r2SCAN meta-GGA predicts that the (10-12) surface of Ti2GaN (P63/mmc) has an electron work function of 3.56 eV.